DFT results

formula & space group & functional & remark & result \\
\hline
Sn2Si2CGe3 & Amm2 & r²SCAN & without LO-TO splitting & maximum zone-center phonon frequency (no LO-TO splitting) 525 cm⁻¹ \\
tetragonal ScZrS & P4/nmm, #129 & GGA-PBEsol & - & bulk elastic modulus 85 GPa \\